Computed values

Ga5AlN4Sb2 in P3m1 was studied in DFT (LDA) (remark: doubtful: it includes the strain energy of another functional's geometry), where its energy of formation equals -0.45 eV per atom.
B4 In1 P4 Sb1 in Imm2, no. 44 was studied in hybrid DFT (HSE06), where its density of states within about 0.2 eV of the Fermi level equals 0.030 states/eV per atom.